- YNbNi2Sn2 (space group R3m), Ba substituting for Y, 1 in 4: r2SCAN cell length a 4.329 Å, c-axis length 22.50 Å, mean dopant-site bond length (CN = 10) 3.141 Å, change in average atomic volume 4.136 %